rev-vdW-DF2 gives the band of the Si-O stretch of OH bonded to Si (mixed with the motion of the slab's own bonds; bend of OH bonded to Si; one mode per cell) at the reacting site before the step O-HfCl3* + H2S → O-HfCl2(SH)* + HCl (earlier: HfCl4 binds at O-H and loses Cl as HCl) on hydroxylated α-cristobalite SiO<sub>2</sub>(101) (single silanols, 4.9 OH/nm²) (1.6 nm² surface cell) (remark: such values missed their lab check in r2SCAN+rVV10) a vibrational frequency in the harmonic approximation of 946 cm^-1. rev-vdW-DF2 gives the band of the bend of OH bonded to two Hf (the lower in wavenumber of 2 such; one mode per cell) at the reacting site before the step O-H* + ZnEt2 → O-ZnEt* + C2H6 on hydroxylated monoclinic HfO2(-111), with 2.3 terminal OH and 2.3 bridging OH per nm² (1.3 nm² cell) (remark: such values missed their lab check in r2SCAN+rVV10) a vibrational frequency in the harmonic approximation of 947 cm^-1. HSE06 at r2SCAN's lattice gives Hf replacing Al next to an O interstitial in alpha-alumina (charge +1, C1 symmetry, local vibrational mode: the 2nd highest of 2, mainly a stretch of Al-O) (remark: its lab check passed, but had no case like this; may lie within the host's longitudinal optical band) a vibrational frequency in the harmonic approximation of 919 cm^-1. r2SCAN+rVV10 predicts that the band of the symmetric Si-H stretch of SiH3 bonded to Si (one mode per cell) at the reacting site after the step SiH4(g) → SiH3* + H* (at two neighbouring top atoms (bare Si and bare Si)) on Si(111) surface with all other sites capped by H (1.2 nm² surface cell) (remark: the product may have lower forms) has a vibrational frequency in the harmonic approximation of 2199 cm^-1, an anharmonicity-corrected wavenumber (Morse model) of 2122 cm^-1 and a harmonic frequency ω of the deuterated analog (D for H) of 1564 cm^-1. RPBE at r2SCAN's lattice predicts that P replacing Si next to a C interstitial in 4H-silicon carbide in P6<sub>3</sub>mc, #186 (4H polytype, charge 0, Cs symmetry, local vibrational mode: the 3rd highest of 4, mostly of atoms other than the defect's C and P, in a phonon gap) (remark: its lab check passed, but had no case like this) has a vibrational frequency in the harmonic approximation of 714 cm^-1. RPBE at r2SCAN's lattice gives F replacing O next to a Si antisite on the Hf site in zircon-type hafnium silicate (charge -1, C1 symmetry, local vibrational mode: the only one, mainly a stretch of Si-F, in a phonon gap) (remark: its lab check passed, but had no case like this) a vibrational frequency in the harmonic approximation of 808 cm^-1. DFT (PBEsol) predicts that the band of the wag of NH2 bonded to two Si (one mode per cell) at the reacting site before the step N-MoCl4* + NH3 → N-MoCl3(NH2)* + HCl (earlier: MoCl5 binds at N-H and loses Cl as HCl; one surface proton had also moved) on (0001) surface of β-Si<sub>3</sub>N<sub>4</sub> bearing 6.0 NH<sub>2</sub> and 6.0 NH per square nanometer (1.5 nm² surface cell) (remark: such values missed their lab check in r2SCAN+rVV10) has a vibrational frequency in the harmonic approximation of 1244 cm^-1. DFT (PBEsol) predicts that the band of the bend of CH bonded to two C (mixed with the bend of CH bonded to two C and Cu; the 7th highest in wavenumber of 8 such; one mode per cell) at the reacting site after the step aniline → NHPh* + H* (aniline dissociates at a bond to H) on clean Cu(111) surface (0.9 nm² surface cell) (remark: such values missed their lab check in r2SCAN+rVV10; the product may have lower forms) has a vibrational frequency in the harmonic approximation of 782 cm^-1.